DFT results

PBEsol predicts that orthorhombic ordered AlP0.8As0.2 (Imm2, #44) (under 2 GPa) (remark: without LO-TO splitting) has an ω_max(Γ) of 455 cm⁻¹.
r2SCAN gives tetragonal Ba-Na-Y compound BaNa2Y (P4/mmm, #123) (remark: without LO-TO splitting) an ω_max(Γ) of 145 cm⁻¹.